Simulation summary

Crystal  Symmetry  Case  Theory  Result
orthorhombic RhPdP  Pnma, orthorhombic  (101) surface  r²SCAN  surface formation energy 1.49 J m⁻²
rhombohedral gallium trichloride (GaCl3)  R-3, rhombohedral  -  r2SCAN+rVV10  bulk modulus B0 22 GPa
monoclinic CaBiZnVO6  P21/m, monoclinic  -  HSE  theoretical VBM–CBM gap 4.39 eV
monoclinic Ag6Ge2SiS9  Cc, monoclinic  -  r2SCAN+rVV10  elastic shear modulus 18 GPa; Young's modulus (Y) 47 GPa
tetragonal ordered In0.25Ga0.25Al0.5Sb  I-42m, tetragonal  -  r²SCAN  total magnetic moment per atom 0.00 μ_B/atom
hexagonal barium aluminum niobate (Ba2AlNbO6)  P63mc, hexagonal  -  r²SCAN  ΔEf -3.20 eV per atom
monoclinic Pb3V2O9  P21/m, monoclinic  -  r2SCAN+U  total magnetic moment per atom 0.00 μ_B/atom
Cs3AuO  Pnma  -  HSE  theoretical Eg^dir 1.14 eV; theoretical Eg^SOC 1.02 eV
orthorhombic lead aluminate (PbAl2O4)  Ama2, orthorhombic  -  DD-r2SCANH with spin-orbit coupling  difference between the lowest direct and fundamental band gaps (E_dir − Eg) in DD-r2SCANH 0.00 eV
monoclinic CuZnGaSe3  Cm, monoclinic  (112) surface  r²SCAN  surface formation energy 0.43 J m⁻²
hexagonal chromium arsenide (CrAs)  P63/mmc, hexagonal  (20-21) surface  r²SCAN  work function 4.77 eV
orthorhombic Y2TiO5  Pnma, orthorhombic  Ca_{Y}  derived from HSE06, and from the study of a defect (r2SCAN, against HSE06's band edges, with one trapped carrier's self-interaction removed)  depth of the dopant acceptor level from the nearest band edge 1.09 eV